| Formula | Space group | Case | Functional | Remark | Result |
|---|---|---|---|---|---|
| Se4SnV | - | Se-site S (next to 2 Sn and 1 V) in a sheet, 6.25% S doping | r2SCAN meta-GGA | - | height between the outermost atoms 3.256 Å; mean distance from the doped site to its 3 nearest neighbours 2.524 Å; change in area per atom -0.314 % |
| C2SbSnZr4 | P-6m2 | (11-20) surface plane, slab thickness = 8.4 Å | DFT (PBEsol) | - | work function 3.72 eV |
| BeTe4Zn3 | I-42m | - | HSE06 hybrid DFT | - | lattice constant a 6.018 Å; lattice constant c 12.01 Å; density 5.464 g/cm³; mean distance to the nearest neighbour 2.533 Å; shortest distance between two atoms 2.460 Å |
| ordered SrMg0.5Zn0.5 | Fm-3m | Mg-site Li, on 1 of 8 sublattice sites | HSE06 hybrid DFT | - | density of states within about 0.4 eV of the Fermi level 0.704 states/eV per atom |
| O6OsRuSr | P312 | (11-20) surface plane, slab thickness = 5.3 Å | mBEEF | - | electron affinity 4.01 eV |
| D03 Ta3W | - | (110) surface plane, slab thickness = 4.6 Å | r2SCAN+SOC | - | work function 4.63 eV |
| BaTe4U | C2/m | - | DFT (PBEsol) | - | energy of formation -0.89 eV/atom |
| Y8GaP3Se4 | R-3m | neutral P vacancy, 32-atom cell | r2SCAN meta-GGA | - | density of states within about 0.4 eV of the Fermi level 0.328 states/eV per atom |
| CdPb2SeTe2 | P3m1 | (11-20) surface plane, slab thickness = 10.9 Å | DFT (PBEsol) | - | ionization energy 4.84 eV |
| PdS8Ti4 | C2/m | neutral S-site vacancy (site 2 of 3), 26-atom supercell, elemental reference states | r2SCAN meta-GGA | - | defect formation energy 2.66 eV |
| CoNbP | P-62m | (10-10) surface plane, slab thickness = 5.2 Å | HSE06 hybrid DFT | - | calculated band gap 0.00 eV |
| Au2ErSn | I4/mmm | - | DFT (PBEsol) | - | density of states within about 0.4 eV of the Fermi level 1.504 states/eV per atom; spin polarisation near the Fermi level -78.47 %; largest spin moment on one atom 2.514 μB |
| Al7La2Mg | P-4m2 | Al-site Ga (site 1 of 5), on 1 of 28 sublattice sites | PET-OMat-S (machine-learned potential) | - | substitution energy -0.11 eV |
| Mo3Zn | Pm-3n | Zn-site Cd, on 1 of 8 sublattice sites | DFT (PBEsol) | - | density of states within about 0.4 eV of the Fermi level 0.704 states/eV per atom |
| Ir7Pt | Fm-3m | neutral O in an interstitial position, supercell of 32 atoms | DFT (PBEsol) | - | density of states within about 0.4 eV of the Fermi level 1.032 states/eV per atom |
| Co8Fe2Ni5Pd | Cm | - | EAM (force field) | - | shear modulus (Hill average) 60.41 GPa; Young's modulus (Hill average) 161.7 GPa; highest zone-centre vibration of the computed cell 315.0 cm⁻¹; energy of mixing from FeCo4Pd3 and FeCo4Ni3 in the Pm structure 8.125 meV/atom; Poisson's ratio (Hill average) 0.339; longitudinal speed of sound in a polycrystal 5.260 km/s |
| inverse trirutile O6V2W | - | (100) surface plane, slab thickness = 9.3 Å | HSE12s | doubtful: the run may have ended in a false, metastable or unconverged electronic or spin state | ionization energy 7.37 eV |
| BaPtPdAl2 | Cmme | Sr substituting for Ba, 1 in 6 | N12 | - | density of states within about 0.4 eV of the Fermi level 0.577 states/eV per atom |
| GaRu4Y4 | C2/m | - | r2SCAN meta-GGA | - | calculated band gap 0.00 eV |
| S6Sn5 | C2/m | (010) surface plane, slab thickness = 16.9 Å | HISS | - | electron affinity 4.47 eV |
| ordered MgSe0.5Te0.5 | Cm | Mg-site Cu (site 4 of 4), on 1 of 16 sublattice sites | r2SCAN meta-GGA | - | calculated widest gap near the Fermi level 2.396 eV; calculated gap between filled and empty levels 0.198 eV |
| Cd2HgSe6Zn3 | P3m1 | Cd-site Sb (site 2 of 2), 12.5% Sb doping | r2SCAN meta-GGA | - | lattice constant a 4.154 Å; lattice constant c 20.98 Å; mean distance from the doped site to its 4 nearest neighbours 2.809 Å; change in volume per atom 1.134 % |
| Hf2S | P63/mmc | (11-20) surface plane, slab thickness = 5.0 Å | HSE06 hybrid DFT | - | work function 3.53 eV |
| MgSbSe2I | C2/m | (100) surface, 13.2 Å film | DFT-LDA | - | electron affinity 4.75 eV |
| GaN7Sc6 | C2/m | N-site S (site 4 of 4), on 1 of 21 sublattice sites | r2SCAN meta-GGA | - | substitution energy 1.35 eV |
| AgAlY | P3m1 | - | r2SCAN+D3(BJ) | - | density of states within about 0.4 eV of the Fermi level 0.497 states/eV per atom |
| Mg3N4W | Pmn21 | W-site vanadium, on 1 of 4 sublattice sites | LAK | doubtful: it includes the strain energy of another functional's geometry | substitution energy 1.66 eV |
| ordered Sn0.45Ge0.15Si0.4 | C2 | - | HSE06 hybrid DFT | - | calculated band gap 0.40 eV |
| CSc5 | R-3m | (11-20) surface plane, slab thickness = 4.9 Å | r2SCAN+D3(BJ) | - | density of states within about 0.2 eV of the Fermi level 1.537 states/eV per atom |
| YHOSe | P21/m | (010) surface, 5.9 Å film | r2SCAN meta-GGA | - | surface energy 0.75 J/m2 |
| Pt3S3Se7V2 | Cm | - | rVV10 | - | volume 21.1 Å³/atom |
| AsCd4ISe2 | I-42m | (100) surface plane, slab thickness = 12.4 Å | DFT (PBEsol) | - | surface energy 0.38 J/m2 |